Task: estimate the PBE result for CrZr2B2 in P4/mbm, no. 127 ((001) plane strained biaxially by +2%) (remark: not the ground state).
Answer: volume per atom 13.5 Å³ per atom